{"formula": "NiPdPtFe", "sg": "Cmmm, no. 65", "xc": "GGA-PBEsol", "net moment [μB per atom]": 1.07}
{"formula": "Co₈TaTi₃", "sg": "R3m, no. 160", "xc": "SevenNet-l3i5 (machine-learned potential)", "remark": "without LO-TO splitting", "top optical phonon [cm⁻¹]": 337}
{"formula": "PdCo₂Fe₃", "sg": "Cmmm, no. 65", "case": "on the lattice of Fe3Co2Ni", "xc": "GGA-PBEsol", "density of states within about 0.2 eV of the Fermi level [states/eV per atom]": 1.020, "spin polarisation near the Fermi level [%]": -73.25, "largest spin moment on one atom [μB]": 2.788}
{"formula": "W₂SeTe₃", "sg": "P6̄m2, no. 187", "case": "P3m1 order with 15% unlike pairs", "xc": "HSEsol", "theoretical band gap [eV]": 0.62}